Simulation summary

SrMg2Ir2, (100) film, about 11 Å thick (on the ordered crystal's own axes), with Rh for the outermost Ir
functional: r²SCAN
E<sub>vac</sub> − E<sub>F</sub>: 3.7 eV

ZrTi4Co (P4/mmm), (110) surface, 8.4 Å film
functional: r²SCAN
remark: doubtful
surface energy per unit area: 1.8 J m-2